DFT results

| formula | system | method | remark | Ir 4f7/2 core-electron binding energy (CEBE) from EF on a scale anchored to one measured line [eV] | ΔBE(Ir 4f7/2) vs. the substrate peak [eV] |
|---|---|---|---|---|---|
| Ir(111), with a quarter layer of O in fcc hollows (2×2) | surface Ir atom (bonded to 9 Ir, and to C of the adsorbate; 1.3 Å below the adsorbate-free surface's top heavy atom; one of 3 alike) beside reacted hexafluorobutadiene (split into F (on Ir) and C4F5 (on Ir and O)), coverage 0.98 per nm² | PBEsol ΔSCF on r2SCAN+rVV10 geometries | its lab check passed, but had no case like this; other products may be lower | 60.70 | -0.10 |